DFT results

Task: estimate the r²SCAN+rVV10 result for one strontium atom on an unsupported 1H-MoSe₂ monolayer with a pair of selenium vacancies stacked directly above one another in the two faces (relaxed adsorption geometry) (remark: this method missed its lab check).
Answer: atom-to-midplane distance of the sheet 2.83 Å

Q: What does r²SCAN+rVV10 give for Ti adatom on freestanding pristine 1H-MoS₂ monolayer, biaxially stretched by 4% (at the lowest-energy site)?
A: The atom-to-midplane distance of the sheet is 0.00 Å, the net atomic charge of Ti from Bader analysis is 1.50 e, the atomic moment of titanium by Hirshfeld analysis is 0.08 Bohr magnetons, the net magnetic moment (spin) is 0.0 Bohr magnetons, the nearest-neighbor Ti–S distance is 2.36 Å and the nearest-neighbor Ti–Mo distance is 2.51 Å.

Q: What does r²SCAN+rVV10 give for one Nb atom on free-standing monolayer 1H-MoS2 with three empty S columns about one ring (where it lands) (remark: this method missed its lab check)?
A: The atom-to-midplane distance of the sheet is 1.55 Å.

Task: estimate the r²SCAN+rVV10 result for Cr adatom on freestanding pristine 1H-MoS₂ monolayer, biaxially stretched by 2% (at the transition state for crossing the sheet).
Answer: atom-to-midplane distance of the sheet 0.68 Å, net atomic charge of Cr from Bader analysis 0.92 e, atomic moment of chromium by Hirshfeld analysis 0.72 Bohr magnetons, net magnetic moment (spin) 0.0 Bohr magnetons, nearest-neighbor Cr–S distance 2.17 Å and nearest-neighbor Cr–Mo distance 2.21 Å

Q: What does r²SCAN+rVV10 give for single Zr atom on freestanding pristine monolayer HfSe₂ in the 1T phase (at the transition state for crossing the sheet)?
A: The atom-to-midplane distance of the sheet is 0.97 Å, the net atomic charge of Zr from Bader analysis is 1.49 e, the nearest-neighbor Zr–Se distance is 2.52 Å, the nearest-neighbor Zr–Hf distance is 2.91 Å and the ΔE_def(sheet) is 5.11 eV.